{"formula": "gaseous RuF6⁺", "case": "quartet, cation of: ruthenium hexafluoride", "xc": "PBE0-D3(BJ)//ωB97X-D3(BJ)", "remark": "the doublet is spin-contaminated, so the true gap may differ much; a ground state's spin is unsure; the ion may have a lower form", "electronic energy of the doublet relative to the quartet [eV]": 0.00}
{"formula": "fluorinated (111) surface of cubic bixbyite In2O3, 3.4 F atoms/nm²", "case": "reaction In* + 3 F* + 2 C2H6(g) → In vacancy + InF(C2H5)2(g) + 2 HF(g) at a top In atom (originally bonded to 3 O and 3 F), periodic surface cell, 1.78 nm² in area", "xc": "ωB97M-V//r2SCAN+rVV10", "remark": "r2SCAN+rVV10 missed its lab check on which materials etch", "overall reaction energy per atom removed [eV]": 8.02}
{"formula": "further B atom added to Rh(111) with an existing B coverage of 23.8 atoms nm⁻²", "case": "slab area 1.01 × 10⁻¹⁴ cm² per cell", "xc": "rev-vdW-DF2", "remark": "the surface itself rearranges; the layer has a lower arrangement that the search missed", "net Bader charge on the adsorbate [e]": 0.17, "work function change on adsorption [eV]": 0.07, "highest harmonic wavenumber of the adsorbate [cm-1]": 652}
{"formula": "bare (111) face of copper", "case": "H2 adsorbed on a full inhibitor layer of butylphosphonic acid (bound by BuPO3H2 → PC4H10O3* + ½ H2; 5.4 per nm²), 1.48 nm² of surface per supercell", "xc": "transition-state theory on rev-vdW-DF2//r2SCAN+rVV10", "remark": "r2SCAN+rVV10 missed its lab check on layers' densities and losses; includes a rearrangement of the surface", "log10 of the rate constant of molecular desorption in s⁻¹ (150 °C)": 11.9, "log10 of the rate constant of molecular desorption in s⁻¹ (250 °C)": 11.8, "log10 of the rate constant of molecular desorption in s⁻¹ (350 °C)": 11.7, "log10 of the rate constant of molecular desorption in s⁻¹ (450 °C)": 11.6}
{"formula": "Al", "sg": "Fm-3m", "case": "free-standing 0.23 nm thick (111) film, 1 atomic layer, 300 K, current along [1-21]", "xc": "RPBE on rescaled r2SCAN geometries", "remark": "not checked against measurements", "ballistic conductance per width (Fermi level shifted by -0.2 eV) [G₀/nm]": 6.17, "ballistic conductance per width (Fermi level shifted by -0.1 eV) [G₀/nm]": 6.41, "ballistic conductance per width (Fermi level shifted by +0.1 eV) [G₀/nm]": 6.45, "ballistic conductance per width (Fermi level shifted by +0.2 eV) [G₀/nm]": 6.29}
{"formula": "gaseous InCl2(SMe)", "case": "name: dichloro(methanethiolato)indium", "xc": "binary-encounter-Bethe (BEB) theory on Hartree-Fock orbitals with an ωB97M-V threshold", "remark": "not checked against measurements", "peak total electron-impact ionization cross section [Å²]": 15.8, "electron energy at the peak of the ionization cross section [eV]": 72}
{"formula": "free pair of neutral ruthenium and tin atoms", "case": "state: lowest found, ratio: interaction energy / unscreened nuclear repulsion energy", "xc": "scalar-relativistic r2SCAN", "remark": "not checked against measurements", "screening function (0.8 Å apart)": 0.0153, "screening function (0.9 Å apart)": 0.0107, "screening function (1 Å apart)": 0.00769, "screening function (1.1 Å apart)": 0.00553, "screening function (1.2 Å apart)": 0.00395, "screening function (1.3 Å apart)": 0.00277}
{"formula": "WC", "sg": "P-6m2", "case": "free-standing 0.87 nm diameter [0001] nanowire, 16 atoms per repeat, as W8C8", "xc": "PBEsol on rescaled r2SCAN geometries", "largest atomic magnetic moment [μB]": 0.10, "lowest atomic magnetic moment (negative if opposed to the largest) [μB]": -0.05, "net sum of the atomic magnetic moments (per 16-atom cell) [μB]": 0.05}
{"formula": "amorphous In-Ga-Zn oxide (In:Ga:Zn = 5:1:6)", "case": "O atom (neighbours Zn at 1.91 Å (which has 3 O), Ga at 2.00 Å (5 O), In at 2.20 Å (7 O), In at 2.55 Å (5 O); 2.71 Å from the defect) at an O vacancy holding one H (charge -1; as H on metal; the missing O was bonded to 3 In; nearest metals In at 1.9 Å, In at 2.2 Å, In at 2.4 Å, In at 2.5 Å and Ga at 3.6 Å)", "xc": "r2SCAN", "remark": "not checked against measurements; a learned potential made the glass; it may ionize in a larger cell; metals trap two of the electrons, and in HSE06 such forms are almost never as stable as charge +1; includes a lasting rearrangement of the glass; without the cell's charged background, about 0.2 eV higher per unit of positive charge; with the core hole its sign may differ", "initial-state O 1s binding-energy shift (relative to its element's mean in the defect-free film) [eV]": 0.19, "initial-state O 1s binding-energy shift (relative to the same atom without the defect) [eV]": 0.31}
{"formula": "rhombohedral TiZrPb2O6", "sg": "No. 160", "case": "Ru_{i}", "xc": "HSE06", "remark": "a lower state may be missing; this method missed its lab check on levels", "zero phonon line (hole capture at charge +1) [eV]": 2.23, "relaxation energy (hole capture at charge +1) [eV]": 0.61, "mean phonon energy (hole capture at charge +1) [meV]": 52, "lower bound on the Huang Rhys factor (hole capture at charge +1)": 11.8, "classical barrier to nonradiative capture (hole capture at charge +1) [eV]": 1.06, "emission peak if radiative (hole capture at charge +1) [eV]": 1.61}
{"formula": "Si(100)-(2×1), with one Cl on each dimer atom", "xc": "HSE06 ΔSCF on r2SCAN+rVV10 geometries", "core-level Si 2p3/2 binding energy (interior line, about 6 Å deep, from the vacuum level, calibrated to one measured line) [eV]": 105.07}
{"formula": "zinc-blende AlP", "sg": "F-43m", "case": "interstitial W", "xc": "DD-RSH-CAM", "remark": "a lower state may be missing; this method missed its lab check on levels", "emission width at 300 K (hole capture at charge 0) [eV]": 0.26}
{"formula": "CH2N* dissociation into CH2* and N* on the Si-terminated C49-TiSi2(021) surface (a < c < b)", "xc": "RPBE//rev-vdW-DF2", "activation barrier from the adsorbed reactant [eV]": 0.87}
{"formula": "an adatom of S on free-standing monolayer 2H-WS2", "xc": "HSE06", "most stable charge with Fermi level in mid gap [e]": 0.00, "only stable charge [e]": 0.00}
{"formula": "dried non-crystalline SiO2 featuring exposed, strained Si sites and free OH groups at an areal density of 1.4 nm⁻²", "case": "reaction SiCl4 → SiCl3* + Cl* (opening one of the surface's Si-O bonds), 1.45 nm² of surface per supercell", "xc": "r2SCAN+rVV10", "remark": "not checked against measurements; one patch of a glass that a learned potential made; the slab has a lower form", "reaction energy (from the separated reactants to the adsorbed products) [eV]": -1.40}
{"formula": "4H-SiC(0001), with one H on each top Si atom", "case": "etch step (*C)3SiF + HF(g) → (*C)2SiF2 + *CH (HF breaking the Si-C back bond), 0.98 nm² cell", "xc": "r2SCAN+rVV10", "remark": "on the hexagonally stacked one of this polytype's two terraces", "zero-point correction to the activation barrier (from the adsorbed state) [eV]": -0.09, "zero-point correction to the transition-state energy (relative to the separated reactants) [eV]": -0.03, "zero-point correction to the adsorption energy before reaction [eV]": 0.05, "zero-point correction to the reaction energy (from the separated reactants to the product) [eV]": 0.12}